Simulation summary

[r2SCAN+rVV10] TiN (100), bare, bis(ethylcyclopentadienyl)ruthenium adsorbed on a full inhibitor layer of 1,3-diisopropylimidazol-2-ylidene (bound by IiPr → C9H15N2* + ½ H2; 1.7 per nm²), less one molecule per cell,, surface cell area 1.78 nm² (remark: its electronic state is in doubt): shortest distance from the molecule's H to the surface's Ti = 2.45 Å, height of the precursor's Ru above the undisturbed layer's top heavy atom = 0.4 Å, net Bader charge of the adsorbed molecule = -0.05 e
[transition-state theory on ωB97M-V//r2SCAN+rVV10] chlorinated monoclinic HfO2(-111), with 2.3 terminal Cl and 6.9 bridging Cl per nm², tricarbonyl(2,3-dimethylbutadiene)ruthenium adsorbed, 1.31 nm² cell (remark: not checked against measurements; includes the strain of a crowded layer): log10 of the rate constant of molecular desorption in s⁻¹ (150 °C) = 11.1, log10 of the rate constant of molecular desorption in s⁻¹ (250 °C) = 12.4
[transition-state theory on ωB97M-V//r2SCAN+rVV10] methylated a-SiO₂ representing SiOCH, with surface densities of 2.8 nm⁻² for Si-CH₃ and 1.4 nm⁻² for OH, reaction O-H* + Ir(MeCp)(chd) → O-Ir(MeCp)(chd·H)* (Ir(MeCp)(chd) = (1,3-cyclohexadiene)(methylcyclopentadienyl)iridium) at a full inhibitor layer of (dimethylamino)trimethylsilane (bound by SiMe3(NMe2) + H* → SiC3H9* + C2H7N; 0.7 per nm²), 1.45 nm² supercell, gas pressure 10 Pa (remark: not checked against measurements; one patch of a glass that a learned potential made; the product can fall back, so it assumes a further step that takes 1 s; the slab may have a lower form; with estimated vibrations): log10 of the net rate per site in s⁻¹, ignoring competing reactions (150 °C) = -18.3, log10 of the net rate per site in s⁻¹, ignoring competing reactions (250 °C) = -16.0, log10 of the net rate per site in s⁻¹, ignoring competing reactions (350 °C) = -15.9
[transition-state theory on r2SCAN+rVV10] bare Cu(111) surface, reaction HfCl4 → HfCl3* + Cl* at a full inhibitor layer of 1-hexene (bound by BuCHCH2 → C6H11* + ½ H2; 2.7 per nm²), less one molecule per cell,, 1.48 nm² supercell, gas pressure 10 Pa (remark: not checked against measurements; the inhibitors move aside, over an unknown barrier; the product can fall back, so it assumes a further step that takes 1 s; with estimated vibrations): log10 of the net rate per site in s⁻¹, ignoring competing reactions (150 °C) = -1.4, log10 of the net rate per site in s⁻¹, ignoring competing reactions (250 °C) = -0.9, log10 of the net rate per site in s⁻¹, ignoring competing reactions (350 °C) = -1.2